Calculations on a neutral zinc vacancy (site 1 of 2) in Rb2Zn3O4 (C2/c) (36-atom supercell) with DFT (r2SCAN) yield a total spin moment per cell of 1.971 μ_B and a maximum atom-resolved spin moment of 0.215 μ_B.